Computed values

* InGaZnO₄ (indium gallium zinc oxide), recoiling O atom, Ga/Zn-ordered layered cell with b shortest and c longest, coordinated by 1 Ga and 3 In, 182-atom cell, 0 K, kick direction [1 -0.25 -0.31], 65° off the closest bond direction, missing the O atom 4.5 Å downrange by 0.7 Å, one MD trajectory at 13.1 eV recoil energy: r²SCAN molecular dynamics (remark: may be off, as a trajectory didn't conserve energy well) d_min(In–In) reached in the cell 3.13 Å, closest approach between any indium atom and any oxygen atom in the cell 1.79 Å, closest approach between any indium atom and any zinc atom in the cell 3.22 Å, d_min(O–O) reached in the cell 1.27 Å, closest approach between any oxygen atom and any zinc atom in the cell 1.69 Å, d_min(Zn–Zn) reached in the cell 2.93 Å